Calculated properties

According to DFT-PBEsol, Cu2 Ge1 Hg1 Se2 Te2 (space group Fmm2) (-1.6% biaxial strain in the (010) plane) has an average volume per atom of 25 Å³ per atom. At the MACE-MPA-0 (machine-learned potential) level, LaNi3Rh2 (space group Cmmm) shows an average volume per atom of 16 Å³ per atom. According to CHGNet 0.3.0 (machine-learned potential), ordered InP₀.₅As₀.₂₅Sb₀.₂₅ (space group P3m1) (at 1 GPa) has an average volume per atom of 29 Å³ per atom. According to DFT-PBEsol, Br6 Cs1 Hg1 Y1 (space group P312) has an average volume per atom of 40 Å³ per atom. According to DFT (r2SCAN), Cd3PBrI2 (space group Pm) has an average volume per atom of 36 Å³ per atom. According to DFT (r2SCAN), Cd3Sn2ZnO6 (space group C2) has an average volume per atom of 17 Å³ per atom. At the DFT-PBEsol level, Rb2MoCl4Br2 (space group I4/mmm) shows an average volume per atom of 29 Å³ per atom. At the hybrid DFT (HSE06) level, Al1 Mo2 W1 (space group Fm3̄m) shows an average volume per atom of 15 Å³ per atom. According to TPSS, cubic perovskite BaMoO₃ (space group Pm3̄m) (+1.2% biaxial strain in the (001) plane) has an average volume per atom of 13 Å³ per atom. At the DFT-PBEsol level, Fe2 Si1 (space group P3̄m1) shows an average volume per atom of 10 Å³ per atom. According to DFT-PBEsol, Au1 Ga1 S2 (space group R3̄m) has an average volume per atom of 20 Å³ per atom. At the hybrid DFT (HSE06) level, As1 H1 Sr1 Zn1 (space group P3m1) shows an average volume per atom of 19 Å³ per atom. At the r2SCAN-L level, Ag1 Pt2 Sn1 (space group Fm3̄m) shows an average volume per atom of 17 Å³ per atom. At the BEEF-vdW level, Bi2 Cd2 Sr1 (space group P3̄m1) shows an average volume per atom of 35 Å³ per atom. At the vdW-DF3-opt2 level, Ni2 Pt1 Sc3 (space group P4/mmm) shows an average volume per atom of 16 Å³ per atom. According to PET-OMAD-S+D3(BJ) (machine-learned potential), As4 O1 S3 (space group P1) (+3% biaxial strain in the (001) plane) has an average volume per atom of 20 Å³ per atom.